- L12 TiPt$_3$, biaxially strained by -2.4% in the (001) plane: r2SCAN (remark: without LO-TO splitting) highest phonon wavenumber at q = 0 (without LO–TO splitting) 194 cm-1
- tetragonal Li$_2$TaNbO$_6$ (space group I4mm), biaxially strained by +0.75% in the (001) plane: PBEsol E$_{strain}$ 1.243 meV atom⁻¹, avg. in-plane stress (+ = tension) 2.179 GPa
- Ba2GaTaO6 (space group P4/mmm), -1.2% biaxial strain in the (100) plane: PBE+rVV10L cell volume per atom 13.4 Å^3/atom
- YAgAs2 (space group P4/nmm): PBE cell volume per atom 20.7 Å^3/atom
- trigonal PbGe$_2$Se$_3$ (space group P-3m1), biaxially strained by +1.6% in the (0001) plane: r2SCAN computed E$_g$ (direct) 0.304 eV
- monoclinic Pd$_2$GeSi (space group P2$_1$/m): PBEsol cell volume per atom 15.2 Å^3/atom
- AlB5N5P (space group P3m1), at 2 GPa: PBE+D3(BJ) (V − V$_0$)/V$_0$ -5.206 %
- hexagonal Zr$_4$AlN$_3$ (space group P6$_3$/mmc): LAK (remark: doubtful: it includes the strain energy of another functional's geometry) formation energy -1.50 eV per atom
- trigonal HfNb$_5$CN$_5$ (space group P3m1): MACE-MPA-0 (machine-learned potential) formation energy -1.03 eV per atom
- copper: PBE mean density of states in a window of roughly ±0.2 eV centred on E$_F$ 0.304 states/eV per atom, Fermi-surface average of v$_F$ 10.89 10⁵ m/s, polycrystalline shear modulus in the Voigt-Reuss-Hill approximation 50.70 GPa, Hill Young's modulus E$_H$ 135.6 GPa, c$_{12}$ 121.9 GPa, c$_{44}$ 78.46 GPa; vs experiment: shear modulus 46 GPa (fcc), Young's modulus 130 GPa (soft), C12 123 GPa (fcc, single crystal, 298 K), C44 75 GPa (single crystal, 300 K)
- orthorhombic TaCr$_2$CN$_2$ (space group Amm2): r2SCAN cell volume per atom 9.1 Å^3/atom
- monoclinic ZrSnSe$_4$ (space group P2/m): LDA formation energy -0.79 eV per atom